When AgCl$_2$ (space group C2/m, No. 12) is calculated with r²SCAN+rVV10, the spacing between the uppermost valence band and the next one of like spin is 0.14 eV.